First-principles data

HfRh4Cu2Si [P4/mmm]
functional: PBEsol
elastic stiffness constant C33: 262.8 GPa
elastic stiffness constant C44: 121.4 GPa
isotropic Poisson ratio (VRH): 0.349
longitudinal sound velocity v_l (polycrystalline): 5.352 km s⁻¹
transverse elastic wave velocity in the polycrystal: 2.580 km s⁻¹
θ_D^el: 363.2 K

Ba₂CdF₂Se₂ [P4̄m2]
functional: r²SCAN
elastic stiffness constant C33: 61.33 GPa
elastic stiffness constant C44: 31.25 GPa
isotropic Poisson ratio (VRH): 0.285
longitudinal sound velocity v_l (polycrystalline): 3.867 km s⁻¹
transverse elastic wave velocity in the polycrystal: 2.121 km s⁻¹
θ_D^el: 240.4 K

CoNbSi [R3̄m]
functional: HSE06
elastic stiffness constant C33: 330.3 GPa
elastic stiffness constant C44: 100.5 GPa
isotropic Poisson ratio (VRH): 0.290
longitudinal sound velocity v_l (polycrystalline): 6.915 km s⁻¹
transverse elastic wave velocity in the polycrystal: 3.760 km s⁻¹
θ_D^el: 507.7 K

Ag₂GaPdSc₄ [R3̄m]
functional: r²SCAN
elastic stiffness constant C33: 163.1 GPa
elastic stiffness constant C44: 35.01 GPa
isotropic Poisson ratio (VRH): 0.332
longitudinal sound velocity v_l (polycrystalline): 4.817 km s⁻¹
transverse elastic wave velocity in the polycrystal: 2.417 km s⁻¹
θ_D^el: 301.9 K

PPbPt₅ [P4/mmm]
functional: GAM
elastic stiffness constant C33: 250.3 GPa
elastic stiffness constant C44: 36.74 GPa
isotropic Poisson ratio (VRH): 0.351
longitudinal sound velocity v_l (polycrystalline): 3.682 km s⁻¹
transverse elastic wave velocity in the polycrystal: 1.766 km s⁻¹
θ_D^el: 231.7 K

I₃Sb [P3̄1m], at the lattice parameters of RuI₃
functional: r²SCAN+rVV10
elastic stiffness constant C33: 83.52 GPa
elastic stiffness constant C44: 23.83 GPa
isotropic Poisson ratio (VRH): 0.337

Ca4MgIn3 [R-3m]
functional: r²SCAN
elastic stiffness constant C33: 87.82 GPa
elastic stiffness constant C44: 19.56 GPa
isotropic Poisson ratio (VRH): 0.234
longitudinal sound velocity v_l (polycrystalline): 4.142 km s⁻¹
transverse elastic wave velocity in the polycrystal: 2.441 km s⁻¹
θ_D^el: 263.0 K

Be3ZnSTe3 [R3m]
functional: HSE06
elastic stiffness constant C33: 130.7 GPa
elastic stiffness constant C44: 36.46 GPa
isotropic Poisson ratio (VRH): 0.237
longitudinal sound velocity v_l (polycrystalline): 4.911 km s⁻¹
transverse elastic wave velocity in the polycrystal: 2.884 km s⁻¹
θ_D^el: 341.4 K

BiCl₆CsGe [P312], at the lattice parameters of CsGeBiBr₆
functional: PBEsol
elastic stiffness constant C33: 6.15 GPa
elastic stiffness constant C44: 1.47 GPa
isotropic Poisson ratio (VRH): 0.381
longitudinal sound velocity v_l (polycrystalline): 1.615 km s⁻¹
transverse elastic wave velocity in the polycrystal: 0.709 km s⁻¹
θ_D^el: 69.33 K

1T-Se₂Ti [P3̄m1], under 0.5 GPa pressure
functional: HSE06+D3(BJ)
elastic stiffness constant C33: 71.21 GPa
elastic stiffness constant C44: 30.01 GPa
isotropic Poisson ratio (VRH): 0.193
experiment: Se2Ti (trigonal, P-3m1) at ambient pressure: C33 = 39 GPa (single crystal, inelastic neutron scattering), C44 = 14.3 GPa (single crystal, inelastic neutron scattering)

Ti2TaNbCo2Al10 [I4/mmm]
functional: PBEsol
elastic stiffness constant C33: 232.0 GPa
elastic stiffness constant C44: 98.70 GPa
isotropic Poisson ratio (VRH): 0.247
longitudinal sound velocity v_l (polycrystalline): 6.818 km s⁻¹
transverse elastic wave velocity in the polycrystal: 3.950 km s⁻¹
θ_D^el: 531.4 K

Ac₂MgO₄ [I4/mmm]
functional: PBEsol
elastic stiffness constant C33: 252.6 GPa
elastic stiffness constant C44: 77.33 GPa
isotropic Poisson ratio (VRH): 0.264
longitudinal sound velocity v_l (polycrystalline): 5.276 km s⁻¹
transverse elastic wave velocity in the polycrystal: 2.989 km s⁻¹
θ_D^el: 406.9 K

Al₆CoNi₂Ru [P3m1]
functional: PBEsol
elastic stiffness constant C33: 291.2 GPa
elastic stiffness constant C44: 74.50 GPa
isotropic Poisson ratio (VRH): 0.282
longitudinal sound velocity v_l (polycrystalline): 6.843 km s⁻¹
transverse elastic wave velocity in the polycrystal: 3.768 km s⁻¹
θ_D^el: 519.7 K

ZrNiZnSi2 [I-4m2]
functional: PBEsol
elastic stiffness constant C33: 257.2 GPa
elastic stiffness constant C44: 74.64 GPa
isotropic Poisson ratio (VRH): 0.299
longitudinal sound velocity v_l (polycrystalline): 6.329 km s⁻¹
transverse elastic wave velocity in the polycrystal: 3.391 km s⁻¹
θ_D^el: 466.4 K

Ag₂LiSe₄Ta [P4̄2m]
functional: r²SCAN
elastic stiffness constant C33: 28.21 GPa
elastic stiffness constant C44: 3.94 GPa
isotropic Poisson ratio (VRH): 0.290

BiRbSTe [R3m]
functional: r²SCAN
elastic stiffness constant C33: 52.94 GPa
elastic stiffness constant C44: 20.74 GPa
isotropic Poisson ratio (VRH): 0.267
longitudinal sound velocity v_l (polycrystalline): 3.207 km s⁻¹
transverse elastic wave velocity in the polycrystal: 1.809 km s⁻¹
θ_D^el: 185.4 K

epsilon-OTi
functional: PBEsol
elastic stiffness constant C33: 435.7 GPa
elastic stiffness constant C44: 154.9 GPa
isotropic Poisson ratio (VRH): 0.247
longitudinal sound velocity v_l (polycrystalline): 9.034 km s⁻¹
transverse elastic wave velocity in the polycrystal: 5.236 km s⁻¹
θ_D^el: 801.4 K
experiment: OTi (phase not stated): Debye temperature = 410 K

BeFeSi [I4mm]
functional: PBEsol
elastic stiffness constant C33: 460.1 GPa
elastic stiffness constant C44: 227.1 GPa
isotropic Poisson ratio (VRH): 0.174
longitudinal sound velocity v_l (polycrystalline): 9.135 km s⁻¹
transverse elastic wave velocity in the polycrystal: 5.741 km s⁻¹
θ_D^el: 886.9 K

FeCu2Ga3 [P4/mmm]
functional: PBEsol
elastic stiffness constant C33: 181.2 GPa
elastic stiffness constant C44: 71.76 GPa
isotropic Poisson ratio (VRH): 0.334
longitudinal sound velocity v_l (polycrystalline): 4.956 km s⁻¹
transverse elastic wave velocity in the polycrystal: 2.473 km s⁻¹
θ_D^el: 355.4 K

SiTiZr [I4/mmm]
functional: r²SCAN
elastic stiffness constant C33: 295.9 GPa
elastic stiffness constant C44: 92.66 GPa
isotropic Poisson ratio (VRH): 0.286

Mg₃Pt₂ [P3̄m1]
functional: HSE06
elastic stiffness constant C33: 164.3 GPa
elastic stiffness constant C44: 34.10 GPa
isotropic Poisson ratio (VRH): 0.326
longitudinal sound velocity v_l (polycrystalline): 4.073 km s⁻¹
transverse elastic wave velocity in the polycrystal: 2.069 km s⁻¹
θ_D^el: 261.1 K

BaClPSr [R3m]
functional: optB88-vdW
elastic stiffness constant C33: 45.06 GPa
elastic stiffness constant C44: 23.09 GPa
isotropic Poisson ratio (VRH): 0.258
longitudinal sound velocity v_l (polycrystalline): 4.056 km s⁻¹
transverse elastic wave velocity in the polycrystal: 2.318 km s⁻¹
θ_D^el: 240.4 K

CuGa₃Sc₂ [P3m1]
functional: HSE06
elastic stiffness constant C33: 154.1 GPa
elastic stiffness constant C44: 79.45 GPa
isotropic Poisson ratio (VRH): 0.190
longitudinal sound velocity v_l (polycrystalline): 5.681 km s⁻¹
transverse elastic wave velocity in the polycrystal: 3.513 km s⁻¹
θ_D^el: 445.1 K

In₂PdRh [P4/mmm], initial structure: P4/mmm, variant 1
functional: PBEsol
elastic stiffness constant C33: 169.4 GPa
elastic stiffness constant C44: 73.06 GPa
isotropic Poisson ratio (VRH): 0.391
longitudinal sound velocity v_l (polycrystalline): 4.340 km s⁻¹
transverse elastic wave velocity in the polycrystal: 1.833 km s⁻¹
θ_D^el: 241.6 K

BaO₈S₂Sr [P3̄m1]
functional: LDA
elastic stiffness constant C33: 109.0 GPa
elastic stiffness constant C44: 36.94 GPa
isotropic Poisson ratio (VRH): 0.340
longitudinal sound velocity v_l (polycrystalline): 5.412 km s⁻¹
transverse elastic wave velocity in the polycrystal: 2.662 km s⁻¹
θ_D^el: 354.7 K

AlCoMg₂ [P6₃/mmc], at the lattice parameters of Mg₂PtAl
functional: HISS
elastic stiffness constant C33: 58.44 GPa
elastic stiffness constant C44: 34.98 GPa
isotropic Poisson ratio (VRH): 0.314
longitudinal sound velocity v_l (polycrystalline): 5.232 km s⁻¹
transverse elastic wave velocity in the polycrystal: 2.726 km s⁻¹
θ_D^el: 348.9 K

AgCo₂Sn₄ [R3̄m]
functional: r²SCAN
elastic stiffness constant C33: 168.9 GPa
elastic stiffness constant C44: 46.17 GPa
isotropic Poisson ratio (VRH): 0.302
longitudinal sound velocity v_l (polycrystalline): 4.270 km s⁻¹
transverse elastic wave velocity in the polycrystal: 2.273 km s⁻¹
θ_D^el: 280.7 K

HfW₂ [P6₃/mmc]
functional: r²SCAN
elastic stiffness constant C33: 365.8 GPa
elastic stiffness constant C44: 80.76 GPa
isotropic Poisson ratio (VRH): 0.316
longitudinal sound velocity v_l (polycrystalline): 4.652 km s⁻¹
transverse elastic wave velocity in the polycrystal: 2.412 km s⁻¹
θ_D^el: 305.4 K

Mn₂V₂W [R3̄m]
functional: PBEsol
elastic stiffness constant C33: 402.0 GPa
elastic stiffness constant C44: 129.1 GPa
isotropic Poisson ratio (VRH): 0.309
longitudinal sound velocity v_l (polycrystalline): 6.274 km s⁻¹
transverse elastic wave velocity in the polycrystal: 3.301 km s⁻¹
θ_D^el: 475.3 K

Na₂O₂Sr [P3̄m1]
functional: BLYP
elastic stiffness constant C33: 90.22 GPa
elastic stiffness constant C44: 46.08 GPa
isotropic Poisson ratio (VRH): 0.223
longitudinal sound velocity v_l (polycrystalline): 5.790 km s⁻¹
transverse elastic wave velocity in the polycrystal: 3.457 km s⁻¹
θ_D^el: 450.7 K

Pt2Cu2Ga [R-3m]
functional: r²SCAN
elastic stiffness constant C33: 290.4 GPa
elastic stiffness constant C44: 37.69 GPa
isotropic Poisson ratio (VRH): 0.367
longitudinal sound velocity v_l (polycrystalline): 4.264 km s⁻¹
transverse elastic wave velocity in the polycrystal: 1.954 km s⁻¹
θ_D^el: 272.9 K

LaHfSbO6 [P312]
functional: PBEsol
elastic stiffness constant C33: 149.7 GPa
elastic stiffness constant C44: 57.88 GPa
median photon energy hν for optical transitions: 8.450 eV
isotropic Poisson ratio (VRH): 0.323
longitudinal sound velocity v_l (polycrystalline): 5.525 km s⁻¹
transverse elastic wave velocity in the polycrystal: 2.826 km s⁻¹